1. ZrHfO [P31m]: DFT-PBEsol electrical resistivity at 300 K 43.2 micro-ohm cm